First-principles data

optB88-vdW gives the tantalum zirconium selenide TaZrSe4 in C2/c a DOS within ~0.4 eV of E_F of 0.410 states/eV per atom.